First-principles data

| Formula | Symmetry | Case | Method | Result |
|---|---|---|---|---|
| orthorhombic Ba<sub>4</sub>ZnIr<sub>2</sub>O<sub>10</sub> | #36 | - | r2SCAN shifted to the HSE06 gap | computed blueshift of the absorption onset from the bandgap 0.20 eV; direct optical absorption onset E<sub>onset</sub> at 10 μm⁻¹ 1.32 eV; direct absorption coefficient at 589 nm 25 per μm; limiting efficiency of a 0.5-micrometre-thick solar cell based on the direct absorption spectrum 28.1 % |
| orthorhombic CsTlTeSe<sub>3</sub> | #63 | - | r2SCAN+rVV10 | Cs 5p orbital occupancy per atom 6.0; DOS-weighted average of E − E<sub>VBM</sub> over occupied Cs 5p states -8.60 eV; Tl 6s orbital occupancy per atom 2.0; DOS-weighted average of E − E<sub>VBM</sub> over occupied Tl 6s states -4.58 eV; Tl 6p orbital occupancy per atom 1.0; Te 5s orbital occupancy per atom 1.8 |
| rhombohedral LaHBrCl | #160 | - | r2SCAN+rVV10 | electron density-of-states effective mass 9.9 m_0; effective conduction band density of states (300 K) 7.8e+20 cm^-3; energy separation between the two lowest conduction bands 0.09 eV; effective mass of a hole (m*<sub>h</sub>) 2.6 m_0; density-of-states mass m<sub>d</sub>* for holes 10 m_0; effective density of states for holes at room temperature 8.3e+20 cm^-3 |
| RbKHg2As2 | P-3m1 | - | r2SCAN+rVV10 | bulk modulus B 32 GPa |
| tetragonal YScPdAg | #99 | - | r²SCAN | resistivity–mean free path product along the worst axis 9.96 ×10⁻¹⁶ Ω m² |
| tetragonal Ta<sub>5</sub>Tc<sub>4</sub>Os | #123 | - | r²SCAN | average Bader charge of Ta 1.13 e; average Bader charge of Tc -1.04 e; average Bader charge of Os -1.50 e |
| tetragonal ZrPd<sub>6</sub>Cu | #123 | - | r²SCAN | atomic volume 15 A^3/atom |
| Tl₃Cr₂UTe₆ | C2/m, monoclinic | - | r2SCAN+rVV10 | D(E<sub>F</sub>) 0.26 per eV per atom |
| tetragonal YSc<sub>2</sub>MgO | #123 | - | r²SCAN | NN Sc–O separation 2.26 Å; NN Y–O separation 2.39 Å; NN Y–Mg separation 3.20 Å |
| hexagonal Y<sub>3</sub>IrAgAuIn<sub>3</sub> | #174 | - | r²SCAN | unscreened Drude ħω_p 3.62 eV; minimum unscreened ħω_p over polarizations 2.64 eV; position of the lowest plasmon resonance 12.69 eV; negative of the ratio of the real to the imaginary part of the permittivity at 633 nm 0.12; solar energy absorption of an opaque layer 43 %; luminous transmittance of a 10 nm thick film 26 % |
| orthorhombic Sr<sub>3</sub>CaSb<sub>2</sub> | #72 | - | r2SCAN+rVV10 | abs(m<sub>spin</sub>) on Ca (SOC) 0.26 μB; total spin magnetization with SOC 1.99 μB per formula unit |
| CoNi2 | Cmcm | - | r²SCAN | D(E<sub>F</sub>) 0.88 per eV per atom |
| tetragonal Ba<sub>2</sub>AgO<sub>2</sub>F<sub>2</sub> | #139 | - | r²SCAN | NN Ag–O separation 2.15 Å; NN Ba–F separation 2.66 Å |
| LaCr(PO4)2 | P-3 | - | r2SCAN+U | Curie-Weiss temperature θ<sub>CW</sub> 0.53 K |
| tetragonal La<sub>2</sub>NiAuN | #123 | - | r²SCAN | Ni atomic magnetic moment μ(Ni) 0.44 μB; Au atomic magnetic moment μ(Au) 0.03 μB; N atomic magnetic moment μ(N) 0.13 μB |
| orthorhombic Rh<sub>2</sub>CuSn<sub>2</sub> | #51 | - | r²SCAN | average Bader charge of Rh -0.64 e; average Bader charge of Cu 0.02 e; average Bader charge of Sn 0.63 e |
| triclinic Li<sub>5</sub>Mn<sub>3</sub>Fe<sub>2</sub>O<sub>10</sub> | #2 | - | r2SCAN+U | spacing between the uppermost valence band and the next one of like spin 0.01 eV |
| orthorhombic BaLu<sub>2</sub>Te<sub>4</sub> | #62 | - | r2SCAN+rVV10 | distance to the convex hull 0.0 meV/atom; cohesive energy of the solid 4.81 eV atom⁻¹; D<sub>calc</sub> 6.98 g/cm3; ΔH<sub>f</sub> (incl. SOC) -1.744 eV atom⁻¹ |
| orthorhombic Co<sub>2</sub>RhSn<sub>3</sub> | #65 | - | r²SCAN | mean Bader atomic volume of cobalt 12.9 Å3; mean Bader atomic volume of rhodium 18.4 Å3; mean Bader atomic volume of tin 21.3 Å3 |
| tetragonal Sc<sub>4</sub>MgCo<sub>3</sub> | #123 | - | r²SCAN | Mg-site V<sub>zz</sub> -0.79 ×10²¹ V/m²; η of the EFG at Mg 0.00; Mg NQCC (absolute value) 3.78 MHz; highest ν<sub>NQR</sub>(Mg) 1.13 MHz |
| orthorhombic SmRu<sub>2</sub>CP | #63 | - | r²SCAN | rigidity modulus 87.8 GPa; modulus of elasticity in tension 230 GPa; Poisson ratio 0.31; D<sub>calc</sub> 8.82 g/cm3; bulk modulus 198 GPa; elastic anisotropy index Aᵁ 0.26 |
| C18H18GeSn | P-1 | - | r2SCAN+rVV10 | Sn-site V<sub>zz</sub> 4.48 ×10²¹ V/m²; η of the EFG at Sn 0.08; Ge-site V<sub>zz</sub> 2.42 ×10²¹ V/m²; η of the EFG at Ge 0.98; Ge NQCC (absolute value) 11.5 MHz; highest ν<sub>NQR</sub>(Ge) 1.76 MHz |
| cubic TiIrCuGa | #216 | 193Ir Mössbauer spectrum | r²SCAN | iridium isomer shift referenced to metallic iridium 1.04 mm/s; Ir Mössbauer ΔE<sub>Q</sub> 0.00 mm/s |
| K2ZnSn2Se6 | P4/ncc | - | r2SCAN+rVV10 | splitting of the top two valence bands 0.00 eV |